Simulation summary

As2Se3 (space group C2/m), interstitial Ta, in the growth that favours it most, with chemical potentials relative to the elements of -2.43 eV for Ta / r2SCAN+rVV10 with HSE06 band edges (remark: a lower state may be missing; not checked against measurements) / formation energy in the +2 charge state with the Fermi level at the valence band maximum 1.48 eV / formation energy in the +1 charge state with the Fermi level at the valence band maximum 1.97 eV / formation energy in the 0 charge state with the Fermi level at the valence band maximum 2.88 eV / formation energy in the -1 charge state with the Fermi level at the valence band maximum 3.27 eV
h-BN (space group P63/mmc), Ba replacing B, under the most favourable growth conditions for the dopant, Δμ_Ba = -1.22 eV and Δμ_B = -1.77 eV relative to the elemental phases / r2SCAN+rVV10 with HSE06 band edges + a polaron self-interaction correction (remark: not converged with the cell's size; not checked against measurements) / formation energy in the 0 charge state with the Fermi level at the valence band maximum 5.93 eV
4H-SiC (space group P63mc), interstitial Ag, in the growth that favours it most, with chemical potentials relative to the elements of 0 eV for Ag / r2SCAN with HSE06 band edges (remark: a lower state may be missing; not checked against measurements) / formation energy in the +2 charge state with the Fermi level at the valence band maximum 7.63 eV / formation energy in the +1 charge state with the Fermi level at the valence band maximum 8.21 eV / defect formation energy E^f for a mid-gap Fermi level 9.78 eV
ZrO2 (space group P42/nmc), interstitial Co, with the pure elements as reservoirs / HSE06 (remark: a lower state may be missing; an unsure finite-size correction; a hybrid suits this metal reservoir poorly; not checked against measurements) / formation energy in the +7 charge state with the Fermi level at the valence band maximum -12.16 eV
rhombohedral BaTiO3, As replacing O, under the most favourable growth conditions for the dopant, Δμ_As = -0.18 eV and Δμ_O = -4.18 eV relative to the elemental phases / r2SCAN with HSE06 band edges (remark: not checked against measurements) / formation energy in the +4 charge state with the Fermi level at the valence band maximum -4.51 eV / formation energy in the +3 charge state with the Fermi level at the valence band maximum -3.17 eV / formation energy in the +2 charge state with the Fermi level at the valence band maximum -0.47 eV / formation energy in the +1 charge state with the Fermi level at the valence band maximum 1.91 eV / formation energy in the 0 charge state with the Fermi level at the valence band maximum 4.40 eV / formation energy in the -1 charge state with the Fermi level at the valence band maximum 7.12 eV
ordered In0.125Al0.875N (space group Cm), interstitial Ru atom, ordered alloy, Δμ_Ru = -0.97 eV relative to the elemental phase / r2SCAN with HSE06 band edges (remark: a lower state may be missing; an unsure finite-size correction; not converged with the cell's size; not checked against measurements) / formation energy in the +4 charge state with the Fermi level at the valence band maximum 2.06 eV / formation energy in the +3 charge state with the Fermi level at the valence band maximum 1.69 eV / formation energy in the +2 charge state with the Fermi level at the valence band maximum 2.36 eV / defect formation energy E^f for a mid-gap Fermi level 6.89 eV
alpha-As2Te3, Mg replacing As, Wyckoff 4i, first shell of 6 Te, mean neighbour distance 2.88 Å, at the chemical-potential limit most favourable to the defect (Mg: -2.12 eV, As: 0 eV, zero = pure element) / r2SCAN+rVV10 with HSE06 band edges (remark: not checked against measurements) / formation energy in the +1 charge state with the Fermi level at the valence band maximum 0.96 eV / formation energy in the -1 charge state with the Fermi level at the valence band maximum 0.75 eV / defect formation energy E^f for a mid-gap Fermi level 0.37 eV
rutile SnO2 (space group P42/mnm), interstitial Si atom, optimal growth conditions for doping, Si at -3.45 eV on a chemical-potential scale where the pure element is 0 / r2SCAN with HSE06 band edges + a hydrogenic model with r2SCAN's band mass (remark: a lower state may be missing; not checked against measurements) / formation energy in the 0 charge state with the Fermi level at the valence band maximum 4.75 eV
rutile TiO2 (space group P42/mnm), interstitial W, in the growth that favours it most, with chemical potentials relative to the elements of 0 eV for W / r2SCAN with HSE06 band edges (remark: a lower state may be missing; the guest may have taken a host atom's site; an unsure finite-size correction; not checked against measurements) / formation energy in the +6 charge state with the Fermi level at the valence band maximum -14.71 eV / defect formation energy E^f for a mid-gap Fermi level -4.58 eV
ordered Sc0.125Al0.875N (space group Cm), Ga replacing Sc, ordered phase of the alloy, optimal growth conditions for incorporation, chemical potentials of 0 eV (Ga) and -3.06 eV (Sc) relative to their elemental references / r2SCAN with HSE06 band edges (remark: the host itself is unstable; the chemical potentials are unsure; not checked against measurements) / formation energy in the 0 charge state with the Fermi level at the valence band maximum -1.36 eV / defect formation energy E^f for a mid-gap Fermi level -1.36 eV
ordered InAs0.25P0.75 (space group P-43m), interstitial Ti atom, ordered phase of the alloy, optimal growth conditions for incorporation, Ti chemical potential -1.98 eV relative to its elemental reference / r2SCAN+rVV10 with HSE06 band edges (remark: a lower state may be missing; an unsure finite-size correction; not checked against measurements) / formation energy in the +4 charge state with the Fermi level at the valence band maximum 0.92 eV
Si2ON2 (space group Cmc21), Re replacing Si, under the most favourable growth conditions for the dopant, Δμ_Re = 0 eV and Δμ_Si = -1.69 eV relative to the elemental phases / r2SCAN with HSE06 band edges (remark: the defect may not keep this charge in a larger cell; an unsure finite-size correction; not checked against measurements) / formation energy in the -5 charge state with the Fermi level at the valence band maximum 33.71 eV
InAs, interstitial Li atom, optimal growth conditions for doping, Li at -0.92 eV on a chemical-potential scale where the pure element is 0 / r2SCAN+rVV10 with HSE06 band edges + a hydrogenic model with r2SCAN's band mass (remark: a lower state may be missing; not checked against measurements) / formation energy in the 0 charge state with the Fermi level at the valence band maximum -0.08 eV
MgO (space group Fm-3m), As on O's site, in the growth that favours it most, with chemical potentials relative to the elements of -0.06 eV for As and -4.67 eV for O / r2SCAN with HSE06 band edges (remark: an unsure finite-size correction; not checked against measurements) / formation energy in the +5 charge state with the Fermi level at the valence band maximum -0.92 eV / formation energy in the +4 charge state with the Fermi level at the valence band maximum -0.17 eV / formation energy in the +3 charge state with the Fermi level at the valence band maximum 0.86 eV
rutile GeO2, Na replacing Ge, under the most favourable growth conditions for the dopant, Δμ_Na = -2.81 eV and Δμ_Ge = -3.25 eV relative to the elemental phases / r2SCAN with HSE06 band edges (remark: an unsure finite-size correction; not checked against measurements) / formation energy in the -3 charge state with the Fermi level at the valence band maximum 11.58 eV
sellaite (MgF2), Ga replacing Mg, under the most favourable growth conditions for the dopant, Δμ_Ga = 0 eV and Δμ_Mg = -3.77 eV relative to the elemental phases / r2SCAN with HSE06 band edges (remark: not checked against measurements) / formation energy in the +1 charge state with the Fermi level at the valence band maximum -5.16 eV / formation energy in the 0 charge state with the Fermi level at the valence band maximum 1.92 eV / formation energy in the -1 charge state with the Fermi level at the valence band maximum 8.81 eV / defect formation energy E^f for a mid-gap Fermi level -0.43 eV